1. adsorbed SiH$_2$I$_2$ on the Si-terminated tetragonal-phase WSi$_2$(112) slab with a preadsorbed N(CH$_3$)$_2$ coverage of 4.0 nm⁻², periodic surface cell of 1.24 square nanometres: rev-vdW-DF2 net Bader charge on the adsorbate 0.01 e, work function change on adsorption 0.09 eV, highest harmonic wavenumber of the adsorbate 2200 cm-1
2. Al(CH$_3$)$_2$Cl adsorbed on the CO-precovered Al-terminated RuAl(100) surface (11.2 CO/nm²), periodic surface cell of 1.07 square nanometres: rev-vdW-DF2 net Bader charge on the adsorbate 0.04 e, work function change on adsorption 0.10 eV, highest harmonic wavenumber of the adsorbate 3026 cm-1
3. CH$_3$CH$_2$OH adsorbed on the Mo(110) surface precovered with 5.3 × 10^14 I atoms/cm², periodic surface cell of 1.12 square nanometres: rev-vdW-DF2 (remark: the layer rearranges into a higher form than its reference, and a lower one may exist) net Bader charge on the adsorbate -0.02 e, work function change on adsorption -0.45 eV, highest harmonic wavenumber of the adsorbate 3467 cm-1
4. Ir(CH$_2$CHCH$_2$)$_3$ adsorbed on the Ir(211) surface precovered with 7.7 × 10^14 O atoms/cm², periodic surface cell of 1.82 square nanometres: rev-vdW-DF2 net Bader charge on the adsorbate 0.80 e, work function change on adsorption -1.70 eV, highest harmonic wavenumber of the adsorbate 3163 cm-1
5. further H atom added to Rh(111) with an existing H coverage of 9.9 atoms nm⁻², periodic surface cell of 1.01 square nanometres: rev-vdW-DF2 net Bader charge on the adsorbate -0.14 e, work function change on adsorption -0.01 eV, highest harmonic wavenumber of the adsorbate 1147 cm-1
6. RhCl3/RhSi(011) (MnP-type, b < a < c setting, Si-terminated) with 12.6 Si/nm² preadsorbed, periodic surface cell of 1.58 square nanometres: rev-vdW-DF2 (remark: the surface itself rearranges; the layer rearranges into a higher form than its reference, and a lower one may exist; it may split as it lands; the search may have missed a lower arrangement of the layer) net Bader charge on the adsorbate -2.40 e, work function change on adsorption 0.40 eV, highest harmonic wavenumber of the adsorbate 315 cm-1
7. chd adsorbed on Ru(0001) precovered with 11.8 F per nm², 1.02 nm² cell, chd: 1,3-cyclohexadiene: rev-vdW-DF2 (remark: includes a transfer of charge that depends on the cell, and is probably overstated) net Bader charge on the adsorbate 0.65 e, work function change on adsorption -1.99 eV, highest harmonic wavenumber of the adsorbate 3113 cm-1
8. Hf(NEtMe)4 adsorbed on bare rutile SnO2(110), non-dissociative adsorption, θ = 0.58 nm⁻²: r2SCAN+rVV10 (remark: partly dissociated, with a bond stretched by over 18%; at best metastable, as a reacted form is lower in r2SCAN+rVV10) net Bader charge on the adsorbate 0.70 e, vacuum level shift on adsorption -1.45 eV
9. atomic I adsorbed on Ni/Si-terminated NiSi(111) precovered with 1.9 dmap per nm², 1.54 nm² cell, dmap: 1-dimethylamino-2-propoxide: rev-vdW-DF2 (remark: the layer has a lower arrangement that the search missed) net Bader charge on the adsorbate -0.48 e, work function change on adsorption 0.75 eV, highest harmonic wavenumber of the adsorbate 115 cm-1
10. SiH$_2$I$_2$/PF$_3$-covered δ-Ni$_2$Si(100) (b < a < c, Ni-terminated, 2.9 PF$_3$/nm²), periodic surface cell of 1.05 square nanometres: rev-vdW-DF2 (remark: the layer rearranges into a higher form than its reference, and a lower one may exist; a pose with a barely broken bond is lower; an adsorbate has partly split; an adsorbed state may be short-lived; it may split as it lands) net Bader charge on the adsorbate 0.12 e, work function change on adsorption -0.39 eV, highest harmonic wavenumber of the adsorbate 2144 cm-1
11. TaCl$_5$ on clean AlN(10$\bar{1}$0), non-dissociative adsorption, θ = 1.08 nm⁻²: r2SCAN+rVV10 (remark: partly dissociated, with a bond stretched by over 18%; at best metastable, as a reacted form is lower in r2SCAN+rVV10) net Bader charge on the adsorbate -0.92 e, vacuum level shift on adsorption 0.98 eV